At the DFT-r2SCAN level, Ag2ZnGeTe4 [I-4] (sheared by +1.2% between the [100] and [001] axes) shows a mean distance to the nearest neighbour of 2.666 Å, a shortest distance from Zn to its first shell of neighbours of 2.641 Å and a longest distance from Zn to its first shell of neighbours of 2.650 Å.
At the DFT-r2SCAN level, Ga4CN2O [I-42m] (using the Al4CN2O cell parameters) shows a mean distance to the nearest neighbour of 1.898 Å and a mean distance from the Ga site to its 4 nearest neighbours of 1.913 Å.
According to DFT-r2SCAN, AuAg2Zn [P4/mmm] (using the AuCu2Zn cell parameters) has a mean distance to the nearest neighbour of 2.670 Å and a mean distance from the Ag site to its 12 nearest neighbours of 2.675 Å.
According to DFT-r2SCAN, LaCuSb [I41md] (using the LaPtSb cell parameters) has a mean distance to the nearest neighbour of 2.855 Å and a mean distance from the Cu site to its 3 nearest neighbours of 2.610 Å.
According to r2SCAN+D3(BJ), BrF5 (bromine pentafluoride) [Cmc21] (remark: doubtful: two programs disagree under rVV10) has a mean distance to the nearest neighbour of 1.769 Å.
At the DFT-r2SCAN level, Cs2BiOF5 [I4mm] (using the Cs2SbOF5 cell parameters) shows a mean distance to the nearest neighbour of 2.284 Å and a mean distance from the Bi site to its 6 nearest neighbours of 2.042 Å.
At the DFT-HSE06 level, Mg2GeO4 [Imma] (on the lattice of Mg2SiO4) shows a mean distance to the nearest neighbour of 1.831 Å and a mean distance from the Ge site to its 4 nearest neighbours of 1.747 Å.
According to DFT-r2SCAN, BaAu2Ga2 [I4/mmm] (uniaxial [001] strain of +2.25%, laterally clamped) has a mean distance to the nearest neighbour of 2.825 Å, a shortest distance from Ga to its first shell of neighbours of 2.636 Å and a longest distance from Ga to its first shell of neighbours of 2.636 Å.
At the DFT-r2SCAN level, TiMoSi2 [C2/m] (on the lattice of TiNbSi2) shows a mean distance to the nearest neighbour of 2.595 Å and a mean distance from the Mo site to its 12 nearest neighbours of 2.804 Å.
According to DFT-r2SCAN, LiAlSe2 (lithium aluminum selenide) [P-3m1] (using the LiAlS2 cell parameters) has a mean distance to the nearest neighbour of 2.492 Å and a mean distance from the Se site to its 6 nearest neighbours of 2.511 Å.
At the DFT-r2SCAN level, Sc3AlN4 [C2/m] ((001) in-plane biaxial strain of +1.5%, no out-of-plane cell relaxation) shows a mean distance to the nearest neighbour of 2.184 Å, a shortest distance from N to its first shell of neighbours of 2.163 Å and a longest distance from N to its first shell of neighbours of 2.290 Å.
According to DFT-r2SCAN, Ta3Pd2 [I4/mmm] (using the V3Pd2 cell parameters) has a mean distance to the nearest neighbour of 2.590 Å and a mean distance from the Ta site to its first shell of neighbours of 2.745 Å.